Formula	Symmetry	System	Functional	Remark	Highest-frequency Γ mode without LO–TO splitting [cm^-1]
monoclinic HfMg2O4	C2/m, #12	-1.5% biaxial strain in the (100) plane	DFT-r2SCAN	without LO-TO splitting	749
Ti2SiC	R3m	-	DFT-HSE06	without LO-TO splitting	660
orthorhombic BGa3P4	Pmm2, #25	-	GFN1-xTB (tight binding)	without LO-TO splitting	550
monoclinic As2Cr	C2/m, #12	+1.5% uniaxial strain along [001]	DFT-PBEsol	without LO-TO splitting	360
Cd2Zn3S3Te2	R3m	-	DFT-r2SCAN	without LO-TO splitting	327
cubic NiV	Pm-3m, #221	on the lattice of MoV	HSEsol	without LO-TO splitting	237
trigonal Ge2MoTi3	P-3m1, #164	-	PET-OMat-S (machine-learned potential)	without LO-TO splitting	303
NiAu4Ag	P4/mmm	+3% shear strain between [100] and [001]	EAM (force field)	without LO-TO splitting	194
tetragonal ILaO4P2	P4/mmm, #123	-	DFT-PBEsol	doubtful; without LO-TO splitting	488
Hf2Sn2O	P4/mmm	-	BEEF-vdW	without LO-TO splitting	464
monoclinic ordered LaAl0.25Ga0.75	Cm, #8	+2% biaxial strain in the (001) plane	DFT-PBEsol	without LO-TO splitting	270
monoclinic CaCl4K2	C2/m, #12	-	MACE-MPA-0 (machine-learned potential)	without LO-TO splitting	222
rhombohedral Ba2LaO6Ru	R-3, #148	+1.5% biaxial strain in the (0001) plane, other dimensions held	DFT-HSE06	not the ground state; without LO-TO splitting	731
tetragonal CuNiSi2Zr	I-4m2, #119	+2.4% uniaxial strain along [100]	DFT-PBEsol	without LO-TO splitting	509
SrZrO3	R-3	-	DFT-r2SCAN	without LO-TO splitting	652
K3RbAg2Bi2	Pm	-	DFT-r2SCAN	without LO-TO splitting	166
NiPt2Au9	C2/m	+1.5% biaxial strain in the (001) plane	EAM (force field)	without LO-TO splitting	182
rhombohedral Bi2MgTe4	R-3m, #166	+1.2% shear strain between [0001] and [1-100]	rVV10	without LO-TO splitting	191
monoclinic AgAuNb10	C2/m, #12	-	DFT-PBEsol	without LO-TO splitting	229
Pt2CuAl	I4/mmm	-	PET-MAD-S 1.6 (machine-learned potential)	without LO-TO splitting	267
cubic Sr4Zn	Pm-3m, #221	-	PET-OMat-S (machine-learned potential)	without LO-TO splitting	147
Mg4AlSn	P4/mmm	-	vdW-DF2	without LO-TO splitting	245
orthorhombic Pb3Si	Pmma, #51	-	DFT-r2SCAN	without LO-TO splitting	273
rhombohedral NaSbTe2	R3m, #160	-	DFT-PBEsol	without LO-TO splitting	167